Simulation summary

CuIr3La2P4 (space group P-4m2, no. 115) by v2-sregTM -> density of states within about 0.4 eV of the Fermi level 0.420 states/eV per atom
Fe2VTiTa2 (space group C2/m, no. 12) by AM05 -> computed band gap 0.00 eV
SrLi4As2 (space group R-3m, no. 166), (11-20) surface, 10.9 Å slab by mBEEF (remark: doubtful: it includes the strain energy of another functional's geometry) -> surface energy 0.81 J/m2
K2NaNbSe4 (space group I-42m), (100) surface, 15.9 Å film by TPSS (remark: doubtful: the cells may differ in a second way, such as a distortion that only some of them made, so their differences needn't come from the stated change) -> computed smallest direct gap 1.774 eV
Al2GaIn3P6 (space group Pm, no. 6), neutral vacancy on the phosphorus sublattice (site 2 of 6), relative to the pure elements, supercell of 24 atoms by r2SCAN -> formation energy 3.15 eV
Sn2Zn3CdO8 (space group R-3m, no. 166) by r2SCAN -> lattice constant a 6.215 Å, lattice constant c 15.21 Å
orthorhombic GaAgS2, (010) surface, 4.0 Å slab by PBEsol -> electron affinity 3.69 eV
HgCs2I4 (space group P21, no. 4), neutral native cesium interstitial, supercell of 28 atoms by LDA (remark: doubtful: the moment doesn't fit the electron count, so bands are partly filled on this k-mesh) -> net spin moment of the cell 0.749 μB, largest spin moment on one atom 0.274 μB